Compound  System  Method  Remark  Result
α-cristobalite SiO2(101) with 4.9 single silanols per nm²  band of the Ru-O stretch of O bonded to C and Ru (mixed with the skeletal bend at Ru bonded to four O; one mode per cell) at the reacting site after the step O-Ru(C5H5)* + HCOOH → O-Ru(O2CH)* + CpH (earlier: RuCp2 binds at O-H and loses Cp as CpH), 1.6 nm² cell  DFT-PBEsol  not checked against measurements; the product may have lower forms; less sure, as it couples to atoms that were held  infrared intensity I_⊥ (per cell, field perpendicular to the surface plane) 11 km/mol
amorphous In-Zn mixed oxide with a molar In-to-Zn ratio of 1:2  In atom (neighbours O at 2.08, 2.09, 2.22 and 2.27 Å; nearest metal Zn at 2.97 Å; 1.92 Å from the defect) with the most spin in its sphere at an O vacancy with one H 3.9 Å away (charge 0; as H on metal; the missing O was bonded to 1 In and 3 Zn; the metals nearest to the vacant site are In at 1.9 Å, Zn at 1.9 Å, In at 2.4 Å, In at 2.6 Å and Zn at 3.2 Å)  HSE06 on r2SCAN geometries  a learned potential made the glass; it may ionize in a larger cell; this form is never the stable one in HSE06  site-projected s spin magnetisation (PAW sphere) 0.071 electrons; p contribution to the atom's net spin in its projector augmented-wave (PAW) sphere 0.044 electrons; d-projected spin population within the atomic PAW sphere 0.008 electrons
amorphous InGaZnO4  reaction In-O + H2S → In-SH + H-O of one molecule with one In-O bond, at one 2.19 Å bond picked as typical, with the attacked In bonded to 6 O, and the leaving O to 4 In at angles of 108°, 112° and 139° to the bond  r2SCAN+rVV10  not checked against measurements; a learned potential made the glass; other bonds change too; the search is unsure in glasses with a metal  E(pre-reaction complex) − E(empty glass) − E(free molecule) 2.30 eV
MoH2Cp2 adsorbed on Si-terminated tetragonal MoSi2(112) precovered with 4.8 CH3 per nm²  simulation cell of 1.65 nm² in the surface plane  r2SCAN+rVV10//rev-vdW-DF2  the same calculation in rev-vdW-DF2 missed its lab check on clean surfaces  binding energy to the surface (negative if bound) -0.50 eV
RuCl2(CO)3* dissociation into RuCl2(CO)2* and CO* on O-precovered Ru(0001) (7.9 O/nm²)  simulation cell of 1.02 nm² in the surface plane  r2SCAN+rVV10//rev-vdW-DF2  the same calculation in rev-vdW-DF2 missed its lab check on clean surfaces' barriers  energy barrier for the surface reaction from the adsorbed initial state 0.50 eV; apparent activation barrier, referenced to the gas-phase reactant -2.89 eV; E_TS(covered) − E_TS(clean), both relative to the gas phase 2.33 eV
amorphous In-Ga-Zn oxide (In:Ga:Zn = 1:4:1)  O atom (bonded to 3 Ga; 2.94 Å from the defect) at an O vacancy holding two H (charge 0; as two H on metals; the missing O was bonded to 2 Ga and 1 Zn; nearest metals Ga at 1.8 Å, Ga at 2.4 Å, Zn at 2.6 Å, Ga at 3.0 Å and Ga at 3.6 Å)  DFT (r2SCAN)  not checked against measurements; a learned potential made the glass; includes a lasting rearrangement of the glass; with the core hole its sign may differ  initial-state chemical shift of the O 1s binding energy from its mean in the defect-free film 0.11 eV; initial-state ΔBE(O 1s) vs. the same atom without the defect -0.47 eV
clean Ag(111)  ordered monolayer of the alkyne C6H10 (R-C≡CH → RCC* + ½ H2, R = butyl), grafting density 5.56 molecules/nm², 2 per simulation cell  optB88-vdW on rev-vdW-DF2 geometries  not checked against measurements  ΔE_rxn per molecule (vs uncoated surface + gas, negative if favourable) -0.45 eV
C2H6 adsorbed on fluorinated bixbyite Y2O3(111) with 3.1 bridging F per nm²  associative (non-dissociative) adsorption at 0.52 nm⁻²  r2SCAN+rVV10  -  sum of the net atomic Bader charges over the adsorbate -0.02 e; adsorption-induced change in vacuum level, ΔE_vac -0.14 eV